Simulation summary

1. monoclinic GdHg10LiS8Se4 (#7): r²SCAN+rVV10 bulk modulus 51 GPa